Simulation summary

## wurtzite Al0.67Sc0.33N with B on 8.33% of the cation sites, (0001) film at 0% biaxial strain, one quasi-random Al28Sc16B4N48 cell
r2SCAN+rVV10 results
effective coordination number of N: 3.1
mean bond length of N: 1.843 Å

## Be and Si co-doped wurtzite AlN (8.33% and 8.33% of cation sites, respectively), cell and ions relaxed to zero stress, single Al₄₀Be₄Si₄N₄₈ SQS cell
r2SCAN+rVV10 results
effective coordination number of N: 3.9
mean bond length of N: 1.863 Å

## wurtzite AlN with Li on 16.7% of the cation sites and V on 16.7% of the cation sites, stress-free, one quasi-random Al32Li8V8N48 cell
r2SCAN+rVV10 results
effective coordination number of N: 3.7
mean bond length of N: 1.882 Å

## Ca and Si co-doped wurtzite GaN (16.7% and 16.7% of cation sites, respectively), cell and ions relaxed to zero stress, single Ga₃₂Ca₈Si₈N₄₈ SQS cell
r2SCAN+rVV10 results
effective coordination number of N: 3.3
mean bond length of N: 1.905 Å